Relaxed structures from a DFT study of an α-In2Se3-type monolayer of GaInS3 (S-Ga-S-In-S from the bottom)

They can include metastable forms, forms that only their symmetry keeps from distorting, and reference structures, such as a clean host or a free molecule. Many lattices were held, and may come from another functional.

A free-standing sheet (1 Ga, 1 In and 3 S atoms), relaxed in r2SCAN+rVV10:
5
Lattice="3.2455 -1.8738 0 3.2455 1.8738 0 0 0 21" pbc="T T F"
S 5.193 0 7.693
Ga 0.865 0 8.737
S 3.029 0 10.403
In 5.193 0 12.206
S 0.865 0 13.46

A free-standing sheet (1 Ga, 1 In and 3 S atoms), relaxed in r2SCAN+rVV10:
5
Lattice="3.2455 -1.8738 0 3.2455 1.8738 0 0 0 21" pbc="T T F"
S 4.747 0.727 7.408
Ga 3.663 -1.15 8.485
S 2.593 0.743 9.998
In 2.613 0.777 12.384
S 4.775 0.776 13.604

A free-standing sheet (1 Ga, 1 In and 3 S atoms), relaxed in r2SCAN+rVV10:
5
Lattice="3.2455 -1.8738 0 3.2455 1.8738 0 0 0 21" pbc="T T F"
S -0.001 0 7.491
Ga 2.163 0 8.461
S 2.164 0 10.651
In 4.328 0 12.318
S 0 0 13.578

A free-standing sheet (1 Ga, 1 In and 3 S atoms), relaxed in r2SCAN+rVV10 with the lattice free:
5
Lattice="3.1679 -1.829 0 3.1679 1.829 0 0 0 21" pbc="T T F"
S 5.069 0 7.643
Ga 0.845 0 8.724
S 2.957 0 10.395
In 5.069 0 12.218
S 0.845 0 13.52

A free-standing sheet (1 Ga, 1 In and 3 S atoms), relaxed in r2SCAN+rVV10 with the lattice free:
5
Lattice="3.2455 -1.8738 0 3.2455 1.8738 0 0 0 21" pbc="T T F"
S 0 0 7.491
Ga 2.163 0 8.461
S 2.164 0 10.651
In 4.327 0 12.318
S 0 0 13.578

A free-standing sheet (1 Ga, 1 In and 3 S atoms), relaxed in r2SCAN+rVV10 with the lattice free:
5
Lattice="3.2464 -1.8743 0 3.2464 1.8743 0 0 0 21" pbc="T T F"
S 2.597 0 7.458
Ga 4.761 0 8.426
S 4.761 0 10.617
In 2.597 0 12.283
S 0.433 0 13.543

A free-standing sheet (1 Ga, 1 In and 3 S atoms), relaxed in r2SCAN+rVV10 with the lattice free:
5
Lattice="3.209 -1.8527 0 3.209 1.8527 0 0 0 21" pbc="T T F"
S 4.707 0.741 7.547
Ga 3.637 -1.112 8.638
S 2.567 0.741 10.158
In 2.567 0.741 12.542
S 4.707 0.741 13.788

A free-standing sheet (1 Ga, 1 In and 3 S atoms), relaxed in r2SCAN+rVV10 while held at one point of the path of reversal:
5
Lattice="3.2455 -1.8738 0 3.2455 1.8738 0 0 0 21" pbc="T T F"
S 5.193 0 7.694
Ga 0.865 0 8.731
S 3.029 0 10.415
In 5.193 0 12.201
S 0.865 0 13.46

A free-standing sheet (1 Ga, 1 In and 3 S atoms), relaxed in r2SCAN+rVV10 while held at one point of the path of reversal:
5
Lattice="3.2455 -1.8738 0 3.2455 1.8738 0 0 0 21" pbc="T T F"
S 5.415 0.191 7.515
Ga 1.082 0.211 8.531
S 2.454 0.032 10.356
In 5.28 -0.193 12.239
S 0.913 -0.24 13.499

A free-standing sheet (1 Ga, 1 In and 3 S atoms), relaxed in r2SCAN+rVV10 while held at one point of the path of reversal:
5
Lattice="3.2455 -1.8738 0 3.2455 1.8738 0 0 0 21" pbc="T T F"
S 1.396 0.684 7.422
Ga 3.563 0.681 8.393
S 3.434 0.764 10.578
In 2.294 -1.064 12.249
S 4.458 -1.065 13.509

A free-standing sheet (1 Ga, 1 In and 3 S atoms), relaxed in r2SCAN:
5
Lattice="3.2599 -1.8821 0 3.2599 1.8821 0 0 0 21" pbc="T T F"
S 5.216 0 7.694
Ga 0.869 0 8.733
S 3.043 0 10.404
In 5.216 0 12.212
S 0.869 0 13.457

A free-standing sheet (1 Ga, 1 In and 3 S atoms), relaxed in r2SCAN:
5
Lattice="3.2599 -1.8821 0 3.2599 1.8821 0 0 0 21" pbc="T T F"
S 4.781 0.749 7.412
Ga 3.695 -1.134 8.484
S 2.608 0.752 9.999
In 2.608 0.758 12.389
S 4.781 0.758 13.6

A free-standing sheet (1 Ga, 1 In and 3 S atoms), relaxed in r2SCAN:
5
Lattice="3.2599 -1.8821 0 3.2599 1.8821 0 0 0 21" pbc="T T F"
S 0 0 7.495
Ga 2.173 0 8.459
S 2.174 0 10.653
In 4.347 0 12.32
S 0 0 13.573

A free-standing sheet (1 Ga, 1 In and 3 S atoms), relaxed in r2SCAN:
5
Lattice="3.2599 -1.8821 0 3.2599 1.8821 0 0 0 21" pbc="T T F"
S 2.608 0 7.461
Ga 4.781 0 8.425
S 4.781 0 10.619
In 2.608 0 12.287
S 0.435 0 13.539

A free-standing sheet (1 Ga, 1 In and 3 S atoms), relaxed in r2SCAN with the lattice free:
5
Lattice="3.1804 -1.8362 0 3.1804 1.8362 0 0 0 21" pbc="T T F"
S 5.089 0 7.644
Ga 0.848 0 8.719
S 2.968 0 10.396
In 5.089 0 12.223
S 0.848 0 13.518

A free-standing sheet (1 Ga, 1 In and 3 S atoms), relaxed in r2SCAN with the lattice free:
5
Lattice="3.2597 -1.8821 0 3.2597 1.8821 0 0 0 21" pbc="T T F"
S 0 0 7.495
Ga 2.173 0 8.46
S 2.174 0 10.653
In 4.346 0 12.32
S 0 0 13.573

A free-standing sheet (1 Ga, 1 In and 3 S atoms), relaxed in r2SCAN with the lattice free:
5
Lattice="3.2606 -1.8825 0 3.2606 1.8825 0 0 0 21" pbc="T T F"
S 2.609 0 7.462
Ga 4.782 0 8.425
S 4.782 0 10.619
In 2.609 0 12.287
S 0.435 0 13.538

A free-standing sheet (1 Ga, 1 In and 3 S atoms), relaxed in r2SCAN with the lattice free:
5
Lattice="3.2245 -1.8617 0 3.2245 1.8617 0 0 0 21" pbc="T T F"
S 4.729 0.745 7.55
Ga 3.654 -1.117 8.635
S 2.58 0.745 10.158
In 2.58 0.745 12.546
S 4.729 0.745 13.781

A free-standing sheet (1 Ga, 1 In and 3 S atoms), relaxed in r2SCAN while held at one point of the path of reversal:
5
Lattice="3.2599 -1.8821 0 3.2599 1.8821 0 0 0 21" pbc="T T F"
S 5.216 0 7.695
Ga 0.869 0 8.726
S 3.043 0 10.417
In 5.216 0 12.205
S 0.869 0 13.457

A free-standing sheet (1 Ga, 1 In and 3 S atoms), relaxed in r2SCAN while held at one point of the path of reversal:
5
Lattice="3.2599 -1.8821 0 3.2599 1.8821 0 0 0 21" pbc="T T F"
S 5.485 0.247 7.495
Ga 1.131 0.269 8.499
S 2.42 0.049 10.361
In 5.279 -0.254 12.27
S 0.897 -0.311 13.519

A free-standing sheet (1 Ga, 1 In and 3 S atoms), relaxed in PBEsol:
5
Lattice="3.2392 -1.8702 0 3.2392 1.8702 0 0 0 21" pbc="T T F"
S 5.183 0 7.703
Ga 0.864 0 8.754
S 3.023 0 10.4
In 5.183 0 12.192
S 0.864 0 13.451

A free-standing sheet (1 Ga, 1 In and 3 S atoms), relaxed in PBEsol:
5
Lattice="3.2392 -1.8702 0 3.2392 1.8702 0 0 0 21" pbc="T T F"
S 4.751 0.749 7.412
Ga 3.671 -1.122 8.497
S 2.591 0.748 9.983
In 2.592 0.747 12.372
S 4.751 0.748 13.6

A free-standing sheet (1 Ga, 1 In and 3 S atoms), relaxed in PBEsol:
5
Lattice="3.2392 -1.8702 0 3.2392 1.8702 0 0 0 21" pbc="T T F"
S 0 0 7.486
Ga 2.159 0 8.468
S 2.16 0 10.663
In 4.319 0 12.308
S -0.001 0 13.574

A free-standing sheet (1 Ga, 1 In and 3 S atoms), relaxed in PBEsol:
5
Lattice="3.2392 -1.8702 0 3.2392 1.8702 0 0 0 21" pbc="T T F"
S 2.591 0 7.457
Ga 4.751 0 8.437
S 4.751 0 10.633
In 2.591 0 12.278
S 0.432 0 13.544

A free-standing sheet (1 Ga, 1 In and 3 S atoms), relaxed in PBEsol with the lattice free:
5
Lattice="3.1587 -1.8237 0 3.1587 1.8237 0 0 0 21" pbc="T T F"
S 5.054 0 7.648
Ga 0.842 0 8.738
S 2.948 0 10.393
In 5.054 0 12.205
S 0.842 0 13.516

A free-standing sheet (1 Ga, 1 In and 3 S atoms), relaxed in PBEsol with the lattice free:
5
Lattice="3.2392 -1.8701 0 3.2392 1.8701 0 0 0 21" pbc="T T F"
S 0 0 7.486
Ga 2.159 0 8.468
S 2.159 0 10.663
In 4.319 0 12.308
S 0 0 13.574

A free-standing sheet (1 Ga, 1 In and 3 S atoms), relaxed in PBEsol with the lattice free:
5
Lattice="3.2408 -1.871 0 3.2408 1.871 0 0 0 21" pbc="T T F"
S 2.593 0 7.458
Ga 4.753 0 8.438
S 4.753 0 10.634
In 2.593 0 12.278
S 0.432 0 13.542

A free-standing sheet (1 Ga, 1 In and 3 S atoms), relaxed in PBEsol with the lattice free:
5
Lattice="3.2015 -1.8484 0 3.2015 1.8484 0 0 0 21" pbc="T T F"
S 4.696 0.739 7.547
Ga 3.628 -1.109 8.647
S 2.561 0.739 10.142
In 2.561 0.739 12.53
S 4.696 0.739 13.784

A free-standing sheet (1 Ga, 1 In and 3 S atoms), relaxed in PBEsol while held at one point of the path of reversal:
5
Lattice="3.2392 -1.8702 0 3.2392 1.8702 0 0 0 21" pbc="T T F"
S 5.183 0 7.703
Ga 0.864 0 8.743
S 3.023 0 10.421
In 5.183 0 12.183
S 0.864 0 13.45

A free-standing sheet (1 Ga, 1 In and 3 S atoms), relaxed in PBEsol while held at one point of the path of reversal:
5
Lattice="3.2392 -1.8702 0 3.2392 1.8702 0 0 0 21" pbc="T T F"
S 5.36 0.134 7.547
Ga 1.032 0.151 8.575
S 2.507 0.014 10.349
In 5.29 -0.134 12.202
S 0.928 -0.166 13.467

A free-standing sheet (1 Ga, 1 In and 3 S atoms), relaxed in PBEsol while held at one point of the path of reversal:
5
Lattice="3.2392 -1.8702 0 3.2392 1.8702 0 0 0 21" pbc="T T F"
S 1.396 0.687 7.417
Ga 3.558 0.686 8.399
S 3.424 0.763 10.59
In 2.289 -1.068 12.239
S 4.449 -1.068 13.505

A free-standing sheet (1 Ga, 1 In and 3 S atoms), relaxed in LDA:
5
Lattice="3.2101 -1.8534 0 3.2101 1.8534 0 0 0 21" pbc="T T F"
S 5.136 0 7.723
Ga 0.856 0 8.767
S 2.996 0 10.399
In 5.136 0 12.177
S 0.856 0 13.434

A free-standing sheet (1 Ga, 1 In and 3 S atoms), relaxed in LDA:
5
Lattice="3.2101 -1.8534 0 3.2101 1.8534 0 0 0 21" pbc="T T F"
S 4.708 0.742 7.43
Ga 3.638 -1.112 8.511
S 2.568 0.742 9.983
In 2.568 0.741 12.358
S 4.708 0.741 13.582

A free-standing sheet (1 Ga, 1 In and 3 S atoms), relaxed in LDA:
5
Lattice="3.2101 -1.8534 0 3.2101 1.8534 0 0 0 21" pbc="T T F"
S 0 0 7.506
Ga 2.14 0 8.48
S 2.14 0 10.662
In 4.28 0 12.294
S 0 0 13.558

A free-standing sheet (1 Ga, 1 In and 3 S atoms), relaxed in LDA:
5
Lattice="3.2101 -1.8534 0 3.2101 1.8534 0 0 0 21" pbc="T T F"
S 2.568 0 7.475
Ga 4.708 0 8.447
S 4.708 0 10.63
In 2.568 0 12.263
S 0.428 0 13.526

A free-standing sheet (1 Ga, 1 In and 3 S atoms), relaxed in LDA with the lattice free:
5
Lattice="3.1329 -1.8088 0 3.1329 1.8088 0 0 0 21" pbc="T T F"
S 5.013 0 7.669
Ga 0.835 0 8.752
S 2.924 0 10.393
In 5.013 0 12.19
S 0.835 0 13.497

A free-standing sheet (1 Ga, 1 In and 3 S atoms), relaxed in LDA with the lattice free:
5
Lattice="3.2102 -1.8534 0 3.2102 1.8534 0 0 0 21" pbc="T T F"
S 0.001 0 7.506
Ga 2.141 0 8.48
S 2.14 0 10.661
In 4.28 0 12.294
S -0.001 0 13.558

A free-standing sheet (1 Ga, 1 In and 3 S atoms), relaxed in LDA with the lattice free:
5
Lattice="3.2119 -1.8544 0 3.2119 1.8544 0 0 0 21" pbc="T T F"
S 2.569 0 7.476
Ga 4.711 0 8.448
S 4.711 0 10.63
In 2.569 0 12.262
S 0.428 0 13.524

A free-standing sheet (1 Ga, 1 In and 3 S atoms), relaxed in LDA with the lattice free:
5
Lattice="3.1716 -1.8311 0 3.1716 1.8311 0 0 0 21" pbc="T T F"
S 4.652 0.732 7.566
Ga 3.594 -1.099 8.663
S 2.537 0.732 10.144
In 2.537 0.732 12.518
S 4.652 0.732 13.769

A free-standing sheet (1 Ga, 1 In and 3 S atoms), relaxed in LDA while held at one point of the path of reversal:
5
Lattice="3.2101 -1.8534 0 3.2101 1.8534 0 0 0 21" pbc="T T F"
S 5.136 0 7.723
Ga 0.856 0 8.757
S 2.996 0 10.417
In 5.136 0 12.169
S 0.856 0 13.433

A free-standing sheet (1 Ga, 1 In and 3 S atoms), relaxed in LDA while held at one point of the path of reversal:
5
Lattice="3.2101 -1.8534 0 3.2101 1.8534 0 0 0 21" pbc="T T F"
S 5.295 0.115 7.574
Ga 1.007 0.13 8.597
S 2.505 0.008 10.344
In 5.248 -0.114 12.178
S 0.925 -0.14 13.44

A free-standing sheet (1 Ga, 1 In and 3 S atoms), relaxed in LDA while held at one point of the path of reversal:
5
Lattice="3.2101 -1.8534 0 3.2101 1.8534 0 0 0 21" pbc="T T F"
S 1.383 0.68 7.435
Ga 3.526 0.68 8.41
S 3.392 0.756 10.587
In 2.27 -1.058 12.224
S 4.41 -1.058 13.488

A free-standing sheet (1 Ga, 1 In and 3 S atoms), loosely relaxed in r2SCAN+rVV10:
5
Lattice="3.2455 -1.8738 0 3.2455 1.8738 0 0 0 21" pbc="T T F"
S 2.546 -0.007 7.461
Ga 4.709 -0.008 8.429
S 4.713 0.002 10.62
In 2.551 0.004 12.287
S 0.388 0.004 13.546
